{"compound": "PbHgS₂", "space_group": "P3m1", "method": "r2SCAN+rVV10", "hole mass (harmonic mean over directions) [m_e]": 0.680}
{"compound": "MgCdGa₄O₈", "space_group": "F-43m", "system": "+2% axial strain in the [110] direction", "method": "AM05", "remark": "doubtful", "hole mass (harmonic mean over directions) [m_e]": 0.989}
{"compound": "B₂NP", "space_group": "Pmm2", "system": "under an applied pressure of 0.5 GPa", "method": "DFT-LDA", "remark": "doubtful", "hole mass (harmonic mean over directions) [m_e]": 0.472}
{"compound": "Cs₂SnBr₃I₃", "space_group": "R3m", "method": "r²SCAN", "hole mass (harmonic mean over directions) [m_e]": 0.862}